Computed values

CoAg$_{2}$F$_{6}$ in P4$_{2}$/mnm by r2SCAN+U -> N_4d(E$_{F}$) of Ag in states/(eV·Ag atom) 1.20, N_3d(E$_{F}$) of Co in states/(eV·Co atom) 0.054, N_2p(E$_{F}$) of F in states/(eV·F atom) 0.18